Calculated properties

We ran optB88-vdW//rev-vdW-DF2 on the elementary step HCOOH* → COOH* + H* on PF3-covered Ru(0001) with 2.9 preadsorbed PF3 per nm² (surface cell area 1.02 nm²) (remark: the same calculation in rev-vdW-DF2 missed its lab check on clean surfaces' barriers; any barrier to entering the layer is left out) and found that its energy of the transition state relative to the gas-phase reactant is -0.54 eV.

When the reaction Mo((CH3)3CN)2(N(CH3)2)2* → Mo(CH3C(CH2)(CH3)N)((CH3)3CN)(N(CH3)2)2* + H* on Mo(110) precovered with 5.7 CH3 per nm² (1.75 nm² cell) is calculated with RPBE//rev-vdW-DF2 (remark: getting through the layer probably has a higher barrier), the energy of the transition state relative to the gas-phase reactant is 5.45 eV.

When the reaction Ir(C2H4)2(acac)* → Ir(CH3C(O)CC(CH3)O)(C2H4)2* + H* on Ir(211) precovered with 4.4 Al per nm² (1.82 nm² cell, acac: acetylacetonate) is calculated with rev-vdW-DF2 (remark: this method missed its lab check on clean surfaces' barriers; the barrier may be far too high, as the path may not begin at the reactant's lowest pose), the energy of the transition state relative to the gas-phase reactant is -3.04 eV.

We ran RPBE//rev-vdW-DF2 on the reaction H2O* → OH* + H* on Rh(211) precovered with 2.8 CH2CHCH2 per nm² (1.07 nm² cell) (remark: any barrier to entering the layer is left out) and found that its energy of the transition state relative to the gas-phase reactant is 0.88 eV.

We ran optB88-vdW//rev-vdW-DF2 on the reaction Ru(chd)(CO)3* → Ru(CO)3* + chd* on Al-terminated RuAl(100) precovered with 1.9 CH3CH(CH2)CH3 per nm² (1.61 nm² cell, chd: 1,3-cyclohexadiene) (remark: the same calculation in rev-vdW-DF2 missed its lab check on clean surfaces' barriers; a lower path may have been missed; any barrier to entering the layer is left out; DFT didn't follow the whole path) and found that its energy of the transition state relative to the gas-phase reactant is -1.12 eV.

When SiH3CH3* splitting into CH3* and SiH3* on the (112) facet of tetragonal MoSi2, Si-terminated, with 8.1 Cl per nm² preadsorbed (surface cell area 1.24 nm²) is calculated with r²SCAN+rVV10//rev-vdW-DF2 (remark: the same calculation in rev-vdW-DF2 missed its lab check on clean surfaces' barriers; the layer has a lower arrangement that the search missed; the surface itself rearranges; the layer rearranges into a higher form than its reference, and a lower one may exist; may include a further rebuilding of the surface), the energy of the transition state relative to the gas-phase reactant is 2.34 eV and the energy of the transition state less that on the clean surface, both relative to the gas is 1.40 eV.

When the reaction NH3* → NH2* + H* on Ru/Si-terminated CsCl-type RuSi(110) precovered with 6.2 N per nm² (0.97 nm² cell) is calculated with RPBE//rev-vdW-DF2 (remark: the surface itself rearranges; any barrier to entering the layer is left out), the energy of the transition state relative to the gas-phase reactant is 0.64 eV.

When the Si2H6* → SiH3SiH2* + H* step on IrSi(011) with Si termination, axes b < a < c, and 5.1 F per nm² preadsorbed (surface cell area 1.57 nm²) is calculated with r²SCAN+rVV10//rev-vdW-DF2 (remark: the same calculation in rev-vdW-DF2 missed its lab check on clean surfaces' barriers; any barrier to entering the layer is left out), the energy of the transition state relative to the gas-phase reactant is -0.79 eV.

When TiF4* → TiF3* + F* on Si-terminated C54-TiSi2(111) with 10.3 Cl/nm² preadsorbed (surface cell area 1.36 nm²) is calculated with optB88-vdW//rev-vdW-DF2 (remark: the same calculation in rev-vdW-DF2 missed its lab check on clean surfaces' barriers; the surface itself rearranges; counts from the reactant's rearranged layer; the top may be too high, as its layer is in a higher form than the reactant's; may include a further rebuilding of the surface; a lower path, on which other bonds change too, may exist; only an estimate, as no saddle converged), the energy of the transition state relative to the gas-phase reactant is 2.11 eV and the energy of the transition state less that on the clean surface, both relative to the gas is 2.30 eV.

We ran rev-vdW-DF2 on the splitting of surface-bound SiH3Cl into adsorbed SiH3 and one chlorine adatom on the silicon-terminated (10-12) face of TaSi2 precovered with 6.5 iodine atoms per square nanometer (surface cell area 1.53 nm²) (remark: this method missed its lab check on clean surfaces' barriers; the barrier may be far too high, as the path may not begin at the reactant's lowest pose; the surface itself rearranges; the search may have missed a lower arrangement of the layer) and found that its energy of the transition state relative to the gas-phase reactant is 1.48 eV.

When the SiH3–Cl bond-breaking step SiH3Cl* → SiH3* + Cl* on Si-terminated NbSi2(10-12) with 7.8 CH3O nm⁻² preadsorbed (surface cell area 1.53 nm²) is calculated with rev-vdW-DF2 (remark: this method missed its lab check on clean surfaces' barriers; the saddle has no imaginary mode on a rigid slab; the surface itself rearranges; the layer rearranges into a higher form than its reference, and a lower one may exist; the barrier may be too low, as DFT didn't follow the whole path), the energy of the transition state relative to the gas-phase reactant is 1.56 eV.

We ran r²SCAN+rVV10//rev-vdW-DF2 on surface SiH3N(CH3)2 splitting into N(CH3)2 and SiH3, all adsorbed, on Co/Si-terminated CoSi(100) precovered with 4.3 PF3 per nm² (surface cell area 1.17 nm²) (remark: the same calculation in rev-vdW-DF2 missed its lab check on clean surfaces' barriers; only an estimate, as no saddle converged; the slab's lower magnetic state isn't used) and found that its energy of the transition state relative to the gas-phase reactant is 0.48 eV and its energy of the transition state less that on the clean surface, both relative to the gas is 1.71 eV.